Simulation summary

According to one-shot HSE06 on r2SCAN+rVV10 orbitals and geometries, a free-standing (110) film of 8 cation layers cut from polar orthorhombic (Pca21) HfO2 (polar axis c, with 1 × (O replaced by 2 Cl) on each face per 36 Å² cell) (remark: not checked against measurements; the k-mesh can miss a band edge) has an ionisation energy (mean of both faces) of 9.02 eV, an electron affinity (mean of both faces) of 3.49 eV and a theoretical band gap (counting any surface states) of 5.53 eV.

At the r2SCAN+rVV10 level, an unsupported 6-cation-layer Hf0.5Zr0.5O2 (100) slab cleaved from the antipolar Pbca phase (Miller indices referred to a 10.0 × 5.2 × 5.1 Å cell, alternating Hf and Zr planes, 2 O each replaced by 2 F per surface per 27 Å² cell) (remark: the same calculation in HSE06 missed its lab check; the k-mesh can miss a band edge) shows an ionisation energy (from the bulk band edge, mean of both faces) of 7.97 eV.